{"compound": "C9H14N2O2S2", "space_group": "P-1", "method": "r²SCAN + spin-orbit coupling", "valence-band spin splitting [meV]": 0.00, "valence-band spin-splitting strength α_v [eV Å]": 0.00, "conduction-band spin splitting Δ_c [meV]": 0.00, "k-linear conduction-band spin-splitting coefficient [eV Å]": 0.00}
{"compound": "triclinic C6H8O4", "space_group": "P1", "method": "r²SCAN + spin-orbit coupling", "valence-band spin splitting [meV]": 0.00, "conduction-band spin splitting Δ_c [meV]": 0.00}
{"compound": "orthorhombic Cs2Se3Zr", "space_group": "Cmcm", "method": "r²SCAN + spin-orbit coupling", "valence-band spin splitting [meV]": 0.00, "valence-band spin-splitting strength α_v [eV Å]": 0.00, "conduction-band spin splitting Δ_c [meV]": 0.00, "k-linear conduction-band spin-splitting coefficient [eV Å]": 0.00}
{"compound": "triclinic As2KO7Rh", "space_group": "P-1", "method": "r²SCAN + spin-orbit coupling", "valence-band spin splitting [meV]": 0.00, "valence-band spin-splitting strength α_v [eV Å]": 0.00, "conduction-band spin splitting Δ_c [meV]": 0.00, "k-linear conduction-band spin-splitting coefficient [eV Å]": 0.00}